{"formula": "manganese iridium cobalt germanide MnIrCoGe", "sg": "F-43m, No. 216", "case": "under an applied pressure of 9 GPa", "xc": "r2SCAN", "net magnetic moment [μB per atom]": 1.25}
{"formula": "Hf2S3Se", "sg": "C2/m, No. 12", "xc": "r2SCAN+D3(BJ)", "formation energy [eV per atom]": -1.80}
{"formula": "Cs2PbCl2At2", "sg": "I4/mmm", "case": "+2% uniaxial strain along [110]", "xc": "PBEsol", "calculated smallest direct gap [eV]": 2.107}
{"formula": "PdNiGa", "sg": "P4/nmm", "xc": "HSE06", "lowest optical phonon at the zone centre (negative if imaginary) [cm⁻¹]": 88.38}
{"formula": "lanthanum aluminum oxide LaAlO3", "sg": "Imma, No. 74", "xc": "r2SCAN", "remark": "without LO-TO splitting", "highest zone-center phonon frequency [cm⁻¹]": 768}
{"formula": "AgAuSrSnCl6", "sg": "R3, No. 146", "xc": "HSE06", "calculated band gap [eV]": 3.70}
{"formula": "NbMo7 intermetallic", "sg": "Im-3m, No. 229", "xc": "r2SCAN", "electron-phonon coupling constant λ": 0.332, "electrons' mean free path at 300 K [nm]": 15.86}
{"formula": "ε-Ni3N", "case": "under biaxial strain of -1.2% in the (10-10) plane", "xc": "BEEF-vdW", "density of states within about 0.2 eV of the Fermi level [states/eV per atom]": 0.633, "energy relative to the unstrained cell [meV/atom]": 2.343, "mean in-plane stress, positive in tension [GPa]": -3.183}
{"formula": "Pt10GaSn intermetallic", "sg": "P-1, No. 2", "xc": "optB88-vdW", "remark": "doubtful: it includes the strain energy of another functional's geometry", "formation energy [eV per atom]": -0.14}
{"formula": "Cs3La3Te5S", "sg": "Cm, No. 8", "xc": "MACE-MPA-0 (machine-learned potential)", "shear modulus (Hill average) [GPa]": 13.36, "Young's modulus (Hill average) [GPa]": 33.84, "highest zone-centre vibration of the computed cell [cm⁻¹]": 178.5, "energy of mixing from CsLaTe2 and CsLaS2 in the R3m structure [meV/atom]": 8.483, "Poisson's ratio (Hill average)": 0.266, "longitudinal speed of sound in a polycrystal [km/s]": 2.958}
{"formula": "L21 ScPd2In", "xc": "HSE06", "density of states within about 0.2 eV of the Fermi level [states/eV per atom]": 0.391, "mean Fermi velocity [10⁵ m/s]": 8.236}
{"formula": "magnesium mercury zinc telluride Mg3HgZn2Te6", "sg": "P3m1, No. 156", "xc": "DD-r2SCANH", "calculated smallest direct gap [eV]": 1.894}
{"formula": "lanthanum ruthenium germanide LaRuGe", "sg": "P6_3/mmc, No. 194", "xc": "MACE-MPA-0 (machine-learned potential)", "formation energy [eV per atom]": -0.57}
{"formula": "magnesium cadmium oxide MgCd4O5", "sg": "I-4, No. 82", "case": "-2.25% [001] uniaxial strain", "xc": "MACE-MPA-0 (machine-learned potential)", "lowest optical phonon at the zone centre (negative if imaginary) [cm⁻¹]": 80.41}
{"formula": "Co4PtAl5 intermetallic", "sg": "P4/mmm, No. 123", "case": "+3.38% shear deformation between [110] and [001]", "xc": "MS2", "density of states within about 0.2 eV of the Fermi level [states/eV per atom]": 0.251}
{"formula": "potassium lutetium niobium oxide K3LuNb2O8", "sg": "P-3m1, No. 164", "xc": "TASK", "calculated smallest direct gap [eV]": 5.616}
{"formula": "magnesium cadmium zinc sulfide Mg2CdZn2S5", "sg": "R3m, No. 160", "xc": "r2SCAN", "lowest optical phonon at the zone centre (negative if imaginary) [cm⁻¹]": 34.07}
{"formula": "θ-Al2O3", "sg": "C2/m", "experimental value": "Al2O3 (corundum, R-3c): Debye temperature 1033 K (298 K, from elastic constants)", "xc": "r2SCAN", "elastic Debye temperature [K]": 887.4}
{"formula": "SrScZn2Ga2 intermetallic", "sg": "P-3m1, No. 164", "xc": "PBEsol", "resistivity at 300 K [μΩ cm]": 23.7}
{"formula": "barium platinum oxide BaPtO3", "sg": "Cmcm, No. 63", "xc": "PBEsol", "remark": "without LO-TO splitting", "highest zone-center phonon frequency [cm⁻¹]": 577}
{"formula": "tantalum hafnium carbide Ta3HfC4", "sg": "Pmmm, No. 47", "xc": "r2SCAN", "density [g/cm³]": 14.01, "mean distance to the nearest neighbour [Å]": 2.236, "lattice constant a [Å]": 3.179, "lattice constant b [Å]": 4.504, "lattice constant c [Å]": 6.368, "mean distance from the Hf site to its 6 nearest neighbours [Å]": 2.266}
{"formula": "potassium thallium indium chloride K2TlInCl8", "sg": "I-4, No. 82", "xc": "r2SCAN+rVV10", "formation energy [eV per atom]": -1.59}
{"formula": "Pt2CuIn intermetallic", "sg": "Cmmm, No. 65", "xc": "r2SCAN", "remark": "without LO-TO splitting", "highest zone-center phonon frequency [cm⁻¹]": 210}
{"formula": "bixbyite In2O3", "sg": "Ia-3, No. 206", "case": "under biaxial strain of +1.2% in the (001) plane", "experimental value": "unstrained In2O3 (Ia-3): band gap 2.7 eV", "xc": "GW (G0W0@r2SCAN)", "calculated smallest direct gap [eV]": 1.873}
{"formula": "BaNi intermetallic", "sg": "P6_3/mmc, No. 194", "xc": "HSE03", "volume [Å³ per atom]": 27.4}
{"formula": "Ir2CoNi intermetallic", "sg": "C2/m, No. 12", "xc": "HSE06", "volume [Å³ per atom]": 13.2}
{"formula": "Pb2FeO2F2", "sg": "I4/mmm, No. 139", "xc": "HSE06", "volume [Å³ per atom]": 15.7}
{"formula": "Al3GaP2As2", "sg": "Amm2", "case": "-1.6% uniaxial strain along [100]", "xc": "r2SCAN+D3(BJ)", "energy relative to the unstrained cell [meV/atom]": 2.297, "uniaxial stress, positive in tension [GPa]": -2.169}
{"formula": "Ta3In intermetallic", "sg": "P4/mmm, No. 123", "xc": "PBEsol", "resistivity times mean free path, ρλ (mean over directions) [10⁻¹⁶ Ω m²]": 16.83, "resistivity times mean free path, ρλ (in the basal plane) [10⁻¹⁶ Ω m²]": 14.60, "resistivity times mean free path, ρλ (along c) [10⁻¹⁶ Ω m²]": 24.21, "Poisson's ratio (Hill average)": 0.295, "longitudinal speed of sound in a polycrystal [km/s]": 4.311, "transverse speed of sound in a polycrystal [km/s]": 2.322}
{"formula": "CaMg3P2N6", "sg": "P1, No. 1", "xc": "HSE06", "calculated smallest direct gap [eV]": 5.306}
{"formula": "tungsten molybdenum nitride WMo3N4", "sg": "Pmm2, No. 25", "xc": "optB88-vdW", "remark": "doubtful: it includes the strain energy of another functional's geometry", "formation energy [eV per atom]": -0.46}
{"formula": "Ga2AlP2As", "sg": "I-4m2", "xc": "PBEsol", "formation energy [eV per atom]": -0.42}